Computed values

r²SCANh predicts that antiperovskite Ca3GeN (remark: the magnetic order is undecided) has a total magnetic moment per atom of 0.13 μB/atom.
r2SCAN meta-GGA predicts that Hg2Cd3SeS4 (I-4m2) has a total magnetic moment per atom of 0.00 μB/atom.